Calculated properties

AsGa3In4P6 [Imm2, No. 44] / DFT-r2SCAN / lattice constant a 4.051 Å / b-axis length 4.051 Å / c 40.41 Å
Mo5WSi2 [P-4m2] / DFT-HSE06 / mean atomic volume 14 Å3/atom
Ge4Pt3RuSr2 [P-4m2, No. 115], nickel atom occupying a platinum lattice site (NiPt) (4-fold site), 1 out of 9 / DFT-PBEsol (remark: doubtful: it relaxed to a cell whose proportions differ from the given one's by over 8%) / density of states within about 0.4 eV of the Fermi energy 0.453 states/eV per atom
Ac4Br3ClO4 [I4mm, No. 107] / DFT-r2SCAN / static εr 13
NbTe4W [P-3m1, No. 164], bismuth atom occupying a tungsten lattice site (BiW), 1 out of 6 / r2SCAN+rVV10 / density of states within about 0.4 eV of the Fermi energy 0.554 states/eV per atom
(101)-oriented Au2In surface [I4/mcm, No. 140], thickness t = 13.6 Å / DFT (LDA) (remark: doubtful: it includes the strain energy of another functional's geometry) / surface energy per unit area 1.0 J m-2
Al2Ni3PdZr2 [P3m1, No. 156], neutral antisite nickel on the aluminum sublattice (NiAl) (next to 6 Ni), relative to the pure elements, supercell of 32 atoms / DFT-r2SCAN / energy of formation 1.6 eV
C2Nb2V [C2/m, No. 12] / r2SCAN+D3(BJ)-ATM+SOC / density of states within about 0.2 eV of the Fermi energy 0.406 states/eV per atom
C4Cr2MoW [Pmm2, No. 25], neutral chromium-site vacancy (VCr) (site 1 of 2), relative to the pure elements, supercell of 32 atoms / DFT-r2SCAN / energy of formation 5.5 eV
InO3Y [P63cm, No. 185], lithium atom occupying an indium lattice site (LiIn), 1 out of 6 / DFT-PBEsol / substitution energy 3.3 eV
Sr4RuFe3O12 [P4/mmm], neutral Ru-on-Fe antisite (site 1 of 3), 40-atom cell / DFT-PBEsol (remark: doubtful: the cell isn't fully relaxed) / density of states within about 0.4 eV of the Fermi energy 0.496 states/eV per atom / near-EF spin polarization 24.57 % / M_tot per cell 19.78 μ_B / max. atomic spin moment ms 3.105 μ_B
S3Zr [P21/m, No. 11], manganese atom occupying a sulfur lattice site (MnS) (site 1 of 3), 1 out of 24 / DFT-HSE06 (remark: doubtful) / M_tot per cell 5 μ_B
AgBiYb [P63mc, No. 186], indium atom occupying a bismuth lattice site (InBi), 1 out of 12 / DFT-r2SCAN (remark: doubtful: the average over energy may be far from the value at the Fermi level itself, and can even change the other way) / density of states within about 0.4 eV of the Fermi energy 4.996 states/eV per atom
BGa3P4 [Amm2, No. 38] / PBEsol+D3 (remark: doubtful: it includes the strain energy of another functional's geometry) / E_form -0.1 eV atom⁻¹
(110)-oriented BaCaZn surface [P4/mmm, No. 123], thickness t = 10.9 Å / DFT-HSE06 / calculated band-gap energy 0.0 eV
As4BGa7Sb4 [Amm2, No. 38], sulfur atom occupying an arsenic lattice site (SAs) (site 1 of 3), 1 out of 8 / DFT-r2SCAN / substitution energy 0.4 eV
MoS5Se3Ti2Zr [Cm, No. 8] / PET-OMat-S (machine-learned potential) (remark: doubtful: it includes the strain energy of another functional's geometry) / E_form -1.1 eV atom⁻¹
Ni5Cu3 [R-3m], neutral Ni vacancy (site 2 of 3), 32-atom cell / DFT-r2SCAN / density of states within about 0.4 eV of the Fermi energy 0.962 states/eV per atom / near-EF spin polarization -59.53 % / M_tot per cell 9.77 μ_B / max. atomic spin moment ms 0.594 μ_B
I6Na2U [R-3, No. 148], free-standing 2D crystal, 1-layer-thick film / TASK / max. atomic spin moment ms 2.274 μ_B
Nb2Mo2S3Se5 [Cm] / HSE06+D3(BJ) (remark: doubtful: it includes the strain energy of another functional's geometry) / E_form -1.0 eV atom⁻¹
(100)-oriented CCsNSe surface [Pnma, No. 62], thickness t = 4.0 Å / HSEsol / E_vac − E_VBM 6.3 eV
GaInMoNi12V [I4mm, No. 107] / vdW-DF3-opt2 / density of states within about 0.4 eV of the Fermi energy 0.783 states/eV per atom
BiNiY [I-4m2, No. 119], neutral antisite nickel on the bismuth sublattice (NiBi), +2% biaxial strain in the (001) plane, 24-atom supercell / DFT-PBEsol (remark: doubtful: the moment doesn't fit the electron count, so bands are partly filled on this k-mesh) / calculated energy separation between the highest filled and lowest empty states 0.000 eV
Ag12Au3Cu [P4/mmm, No. 123] / DFT-r2SCAN (remark: doubtful) / density of states within about 0.4 eV of the Fermi energy 0.278 states/eV per atom